Calculated properties

N₂PbZr (space group I4̄2d), lattice parameters set to BaZrN₂ values / r²SCANh / calculated band gap Eg: 1.55 eV
PSi₅, two-dimensional (2D) nanosheet / r2SCAN (remark: doubtful) / WF: 4.29 eV
Mo₆Ti₇ (space group R3̄m), biaxially strained by +1.5% in the (0001) plane / r2SCAN / unit-cell parameter a: 5.224 Å / c-axis lattice parameter: 27.99 Å / ρ: 6.860 g/cm^3 / avg. NN distance rNN: 2.665 Å / minimum distance from Ti to its nearest neighbors: 2.383 Å / longest Ti bond length in the first coordination shell: 3.253 Å
alpha-bismuth ferrite / PBEsol (remark: doubtful) / CBM effective mass: 4.48 mₑ
Co₂Fe₄MnPd (space group P4/mmm) / PBEsol+DMFT / largest long-lived d-shell local moment in the paramagnetic state: 3.187 μB / highest instantaneous on-site magnetic moment of the d electrons: 3.454 μB
LuNa₂ScTe₄ (space group P2/m) / mBEEF / cell volume per atom: 29.8 Å^3/atom
Ag₄CoCu₃ (space group P3m1), biaxially strained by +0.75% in the (101̄0) plane / PBEsol+DMFT / largest long-lived d-shell local moment in the paramagnetic state: 1.656 μB / highest instantaneous on-site magnetic moment of the d electrons: 1.859 μB
YMnC2 (space group Cmcm), spins up-up-down-down / HSEsol (remark: doubtful: it includes the strain energy of another functional's geometry) / energy difference ΔE with respect to the FM-initialised solution: 142.1 meV per Mn atom
Al₃Ga₃Ir₂Rh₄ (space group Pmmm) / r2SCAN / unit-cell parameter a: 2.997 Å / b lattice parameter: 5.981 Å / c-axis lattice parameter: 8.994 Å / ρ: 11.19 g/cm^3 / avg. NN distance rNN: 2.588 Å / minimum distance from Al to its nearest neighbors: 2.584 Å
EuCo4P3 (space group P4/mmm) / HSE06 / cell volume per atom: 13.6 Å^3/atom
C₁₀H₆Se₂ (space group P1̄), under 1.5 GPa / HSE06+D3 / unit-cell parameter a: 5.568 Å / b lattice parameter: 7.504 Å / c-axis lattice parameter: 9.784 Å / ρ: 2.391 g/cm^3 / avg. NN distance rNN: 1.236 Å / minimum distance from Se to its nearest neighbors: 1.866 Å
O₄Pb₃Zn (space group Amm2) / PBEsol (remark: doubtful: two programs disagree under PBEsol) / cell volume per atom: 19.2 Å^3/atom
AlPtV (space group P6₃/mmc), antiferromagnetic order between adjacent (0001) planes / PBEsol+SOC / near-Fermi-level density of states (DOS, window half-width ≈ 0.4 eV): 0.864 states/eV per atom / maximum on-site orbital magnetic moment (absolute value): 0.019 μB / energy difference E − EFM (reference initialized as FM): -57.39 meV per V atom
Pb₃Si₁₃ (space group R3m), under 6 GPa / WC / near-Fermi-level density of states (DOS, window half-width ≈ 0.4 eV): 0.163 states/eV per atom
Hg₅S₂Te₄Zn (space group P3m1) / Stillinger-Weber (force field) (remark: without LO-TO splitting) / highest phonon wavenumber at q = 0 (without LO–TO splitting): 326 cm^-1
CoNi2Cu3Al6 (space group Pm) / r²SCAN+rVV10 / magnetization M: 0.06 μB per atom